Computed values

tetragonal Ba3O5S2Sn2 [#123] by r²SCAN+rVV10 → total magnetic moment per atom 0.00 μB/atom
orthorhombic IrOsRe6 [#25] by r²SCAN → average volume per atom 14.5 Å3/atom
monoclinic Ge4Mo3N9 [#6] by r²SCAN → average volume per atom 11.4 Å3/atom
rhombohedral Be2N2Zn [#166] by HSE → calculated smallest direct band-gap energy Eg,dir 2.88 eV, ρ_calc 4.17 g/cm³, signed distance to the hull of all other phases (positive above) 160 meV per atom
cubic AuCs [#225] by DD-r²SCANH with spin-orbit coupling → calculated E_gap 3.35 eV [measured: AuCs (CsCl type, Pm-3m): optical gap = 2.6 eV (298 K)]
orthorhombic BC11Li2 [#25], spin-orbit: if heavy by r²SCAN with the coupling to phonons → electronic heat capacity coefficient calculated with r2SCAN, after any correction for spin-orbit interaction 4.95 mJ/(mol K²)
orthorhombic N6Nb2Sc3Zr [#63] by anisotropic Eliashberg theory in PBEsol → critical temperature within the anisotropic Migdal–Eliashberg formalism 1.2 K
orthorhombic Au2Be3 [#63], wavelength: 633, thickness: 10 by r²SCAN → second-largest principal plasma energy ħω_p as a fraction of the largest 0.92, optical reflectance for 633 nm light 71 %, plasmonic figure of merit −ε′/ε″ at 633 nm 1.27, perceptual lightness L* 85, CIELAB a* -1, b* color value (+ yellow, − blue) 15
tetragonal S2Si [#122] by r²SCAN+rVV10 → ρ_calc 2.35 g/cm³, signed distance to the hull of all other phases (positive above) 7 meV per atom, E_coh 4.40 eV per atom [measured: S2Si (Ibam): cohesive energy = 4.21 eV per atom (heats of formation); S2Si (orthorhombic, Ibam): density = 2.04 g/cm³]
chalcopyrite BeN2Si, carriers: holes, per-atom: 0.1 by r²SCAN → r2SCAN Tc for p-type doping of 0.1 holes per atom 28.9 K, superconducting critical temperature Tc at a hole doping of 0.1 per atom (anisotropic theory, r2SCAN) 30.9 K, electron-phonon coupling strength calculated with r2SCAN at a hole concentration of 0.1 per atom 0.81, Allen–Dynes log-average phonon frequency (0.1 holes/atom, r2SCAN) 52.9 meV
Pd6SiSb2 [P-62m] by r²SCAN → ρ_calc 10.21 g/cm³, signed distance to the hull of all other phases (positive above) -4 meV per atom, E_coh 4.35 eV per atom, electronic density of states at the Fermi level N(EF) 0.44 per eV per atom
Ca2Si [P63/mmc] by HSE06+D3 → average volume per atom 29.9 Å3/atom